* Ta3Pd2 (I4/mmm, No. 139), (100) in-plane biaxial strain of -1.5%: v2-sregTM density of states within about 0.2 eV of the Fermi energy 0.699 states/eV per atom
* CaCdPH (P6_3mc, No. 186): PET-OMat-S (machine-learned potential) V/N 19 Å^3/atom
* CoAuCuBi3 (P-3m1, No. 164), at 3 GPa: r²SCAN V/N 21 Å^3/atom
* Hf4AuCu2Ga (R-3m, No. 166): HSE06 V/N 18 Å^3/atom
* Hf2PtS4Se2 (Cm, No. 8): HSE06+D3(BJ) calculated band-gap energy 1.6 eV
* VS2 (P-3m1, No. 164), keeping the SeS2 lattice: rev-vdW-DF2 density of states within about 0.2 eV of the Fermi energy 0.836 states/eV per atom, mean magnitude of the group velocity on the Fermi surface 1.336 10⁵ m/s, degree of spin polarisation around EF 89.97 %, largest atomic spin magnetic moment 1.166 Bohr magnetons
* Ru2Hf2C3 (C2/m, No. 12), uniaxially strained by +2.25% along [001], zero transverse strain: r²SCAN ⟨dNN⟩ 2.130 Å, distance from hafnium to the closest atom in its first coordination shell 2.282 Å, maximum first-shell bond length around hafnium 2.314 Å
* AlAsSSe3 (P1, No. 1), under uniaxial strain of +0.8% in the [010] direction: PET-MAD-S 1.6 (machine-learned potential) ΔE vs. the undeformed cell 0.103 meV atom⁻¹, uniaxial stress (tension positive) 0.159 GPa
* MgPbSe2 (I-42d): LDA (remark: doubtful: it includes the strain energy of another functional's geometry) formation energy per atom -0.7 eV per atom
* CsRbBi2O5 (P1, No. 1): WC (remark: doubtful: it includes the strain energy of another functional's geometry) formation energy per atom -1.3 eV per atom
* HfWS2Se2 (P-3m1, No. 164): rVV10 density of states within about 0.2 eV of the Fermi energy 0.293 states/eV per atom, arithmetic mean of the Voigt and Reuss shear moduli 29.47 GPa, E_Hill 71.72 GPa, elastic constant C11 131.9 GPa, elastic constant C12 19.61 GPa, elastic constant C13 15.45 GPa
* NbRuCo (P6_3/mmc, No. 194): GGA-PBEsol incompressibility 270 GPa